Simulation summary

Task: estimate the DFT-PBEsol result for ordered Hg$_{0.2}$Zn$_{0.8}$S$_{0.6}$Se$_{0.4}$ (Imm2).
Answer: hole mass (harmonic mean over directions) 0.245 m_e, shear modulus (Hill average) 27.03 GPa, Young's modulus (Hill average) 71.76 GPa, Poisson's ratio (Hill average) 0.327 and longitudinal speed of sound in a polycrystal 4.376 km/s

Task: estimate the BEEF-vdW result for Ca1 Cl3 Rb1 (P4/mbm) (on the lattice of RbSrCl3) (remark: doubtful).
Answer: hole mass (harmonic mean over directions) 2.296 m_e

Task: estimate the rev-vdW-DF2 result for C2 Hg1 N2 Se2 (C2/m) (at 0.5 GPa).
Answer: hole mass (harmonic mean over directions) 0.924 m_e

Q: What does DFT (r2SCAN) give for 87R-SiC (+2.4% biaxial strain in the (0001) plane) (remark: doubtful: the result may have an error that comes from the set-up or the analysis)?
A: The hole mass (harmonic mean over directions) is 0.575 m_e.
Measurements on unstrained SiC (4H, P63mc) find a hole mass of 1 m_e (300 K).

Q: What does hybrid DFT (HSE06) give for Ag2 Cl6 La1 Na1 (R3) (at 6 GPa) (remark: doubtful)?
A: The hole mass (harmonic mean over directions) is 1.304 m_e.

Q: What does DFT (r2SCAN) give for YAgSeTe (R-3m) (on the lattice of LaAgSeTe)?
A: The hole mass (harmonic mean over directions) is 0.800 m_e.

Q: What does rVV10 give for C14H12Cl6Si2 (P-1) (remark: doubtful: the cell isn't fully relaxed)?
A: The hole mass (harmonic mean over directions) is 5.740 m_e.

Task: estimate the DFT (r2SCAN) result for Ag1 Li2 Rb1 Te2 (P4mm) (remark: doubtful: the gap is so narrow that the bands may be inverted).
Answer: hole mass (harmonic mean over directions) 0.373 m_e

Q: What does DFT (r2SCAN) give for Ge2 Mg1 O5 (Cmcm) (remark: doubtful)?
A: The hole mass (harmonic mean over directions) is 2.106 m_e.

Task: estimate the DFT-PBEsol result for Ba2 Hf1 S4 (Pbam).
Answer: hole mass (harmonic mean over directions) 0.564 m_e, shear modulus (Hill average) 27.04 GPa, Young's modulus (Hill average) 69.02 GPa, Poisson's ratio (Hill average) 0.276 and longitudinal speed of sound in a polycrystal 4.097 km/s

Task: estimate the rVV10 result for C6H4F4Cl2N2 (P-1) (remark: doubtful).
Answer: hole mass (harmonic mean over directions) 2.002 m_e

Task: estimate the OFR2 result for ordered Mg$_{0.5}$Cd$_{0.5}$S$_{0.25}$Se$_{0.5}$Te$_{0.25}$ (Amm2).
Answer: hole mass (harmonic mean over directions) 0.389 m_e

Task: estimate the AM05 result for ordered Mg$_{0.5}$Zn$_{0.5}$S$_{0.875}$Se$_{0.125}$ (P3m1).
Answer: hole mass (harmonic mean over directions) 0.666 m_e

Q: What does TPSS give for Mg1 P1 Sb1 Sn1 (I2$_1$2$_1$2$_1$) (on the lattice of MgSnPAs)?
A: The hole mass (harmonic mean over directions) is 0.212 m_e.

Task: estimate the AM05 result for CsRbSrH4 (Cmcm).
Answer: hole mass (harmonic mean over directions) 1.282 m_e

Q: What does DFT (r2SCAN) give for Ca2 Ga1 Na1 O4 (I-42m) (remark: doubtful)?
A: The hole mass (harmonic mean over directions) is 3.579 m_e.